Compound & Symmetry & Case & Functional & Result \\
\hline
ordered In0.5Al0.5Sb & R3m, rhombohedral & biaxially strained by -2% in the (0001) plane & rev-vdW-DF2 & energy relative to the unstrained structure 7.837 meV atom⁻¹; average in-plane stress (σ_xx + σ_yy)/2 (tensile > 0) -1.953 GPa \\
F5GaZn & Immm, orthorhombic & +3% axial strain along [100] at fixed cross-section & PET-MAD-S 1.6+D3(BJ) (machine-learned potential) & energy relative to the unstrained structure 7.427 meV atom⁻¹; stress along the uniaxial loading direction (positive for tension) 6.105 GPa \\
SrMoO3 & Imma & +4.5% shear strain between [100] and [001] & hybrid DFT (HSE06) & energy relative to the unstrained structure 8.738 meV atom⁻¹; τ 4.766 GPa \\
Ni3Sn4 & C2/m, monoclinic & shear strain of +3% between the [001] and [010] directions & PET-OMAD-S (machine-learned potential) & energy relative to the unstrained structure 2.628 meV atom⁻¹; τ 1.592 GPa \\